Simulation summary

Within PBEsol, the ordered Sb2S1.5Te1.5(010) surface [Cm] (8.2 Å thick) is found to have a mean distance to the nearest neighbour of 2.572 Å, a distance between the film's outermost nuclei of 10.07 Å and a shortest distance between two atoms of 2.428 Å.
Within PBEsol, a neutral vacant N site (next to 1 In and 5 Sc) in Sc5InN6 [C2/m] (36-site supercell, all Δμ = 0 relative to the elemental phases) is found to have a formation energy of 2.79 eV.
the zinc blende titanium monocarbide(110) surface [F-43m] (8.3 Å thick) was studied in HSE06 (remark: doubtful: the step to a band edge, which was taken from another method's bands, may not hold here), where its electron affinity equals 3.08 eV.
Ba2CdAs2 [Cmc2_1] was studied in PET-MAD-S 1.6 (machine-learned potential), where its formation energy equals -1.18 eV per atom.
Within PBE+D3, neutral antisite Cd on the Na sublattice in Na2Li4CdCl8 [I4/mmm] (30 atoms per supercell) (remark: doubtful) is found to have a net spin moment of the cell of 0.108 μB and a largest spin moment on one atom of 0.085 μB.
The (100) surface of LiGaO2 [Pna21] (8.1 Å film) was studied in LDA, where its calculated smallest direct gap equals 1.961 eV. In the lab, bulk LiGaO2 (orthorhombic, Pna21) shows a band gap of 5.6 eV.
Within r2SCAN+D4, ordered AlTe0.5Se0.5 [P-6m2] is found to have a volume of 28.3 Å³ per atom.
the tungsten(111) surface (4.6 Å thick) was studied in EAM (force field), where its surface energy equals 2.99 J/m². Experiment gives W (Im-3m) a mean surface energy of 2.765 J/m².
BaAl2Te4 [I422] was studied in PBE+D4 (remark: doubtful: it includes the strain energy of another functional's geometry), where its formation energy equals -0.85 eV per atom.
Within PBE, the L11 PtPd(11-20) surface (5.6 Å thick) is found to have a work function of 5.23 eV.
WMo2Si6 [C222] was studied in PBE, where its bulk modulus equals 211 GPa.
Br substituting for S (next to 2 Pt and 1 Sn) in Sn2PtS2Se4 [Cm] (1/6 substitution) was studied in LDA, where its calculated gap between filled and empty levels equals 0.000 eV.
Within PBE, neutral antisite Ge on the Si sublattice (site 1 of 2) in ordered Si0.75Ge0.25O2 [C2] (24 atoms per supercell) is found to have a mean outward shift of the defect site's first shell of neighbours of 0.123 Å and a largest shift of a host atom of 0.179 Å.
alpha-SnO [P4/nmm] was studied in PBE+D3(BJ), where its density of states at the Fermi level equals 0.027 states/eV per atom.
Within PBE+D3(BJ), NbWS2Te2 [P3m1] is found to have a lattice constant a of 3.393 Å and a lattice constant c of 12.90 Å.
the ordered AlP0.5As0.5(11-20) surface [R3m] (6.0 Å thick) was studied in PBE, where its mean distance to the nearest neighbour equals 2.385 Å, its distance between the film's outermost nuclei equals 4.526 Å and its shortest distance between two atoms equals 2.337 Å.
Within r2SCAN+rVV10, a nanosheet of MnBiSbTe4 [R3m] (2-layer slab) is found to have a magnetic moment of 0.71 μB per atom.
Within PBEsol, a neutral H interstitial in rutile NiF2 [P42/mnm] (24-atom cell, F-rich) is found to have a formation energy of 1.09 eV.
the CoNiSi2(001) surface [P2_1] (8.8 Å thick) was studied in PET-OMat-S (machine-learned potential), where its surface energy equals 1.17 J/m².
Ba2ZrPbO6 [P4/mmm] was studied in SevenNet-0 (machine-learned potential), where its volume equals 15.9 Å³ per atom.
A neutral H interstitial in Hg3Zn3SeTe5 [P3m1] (36-site supercell, all Δμ = 0 relative to the elemental phases) was studied in SevenNet-0 (machine-learned potential), where its formation energy equals 0.41 eV.
The (001) surface of rutile MoO2 [P42/mnm] (4.0 Å film) was studied in revPBE, where its density of states within about 0.2 eV of the Fermi level equals 0.271 states/eV per atom.
F substituting for O (next to 2 Ir and 1 Ti) in TiIrO4 [Cmmm] (1/16 substitution) was studied in PBEsol, where its density of states within about 0.4 eV of the Fermi level equals 0.323 states/eV per atom.
Within PBEsol, Ta2NbC3 [P-3m1] is found to have a lattice constant a of 3.142 Å, a lattice constant c of 7.704 Å, a density of 12.37 g/cm³, a mean distance to the nearest neighbour of 2.216 Å and a shortest distance between two atoms of 2.210 Å.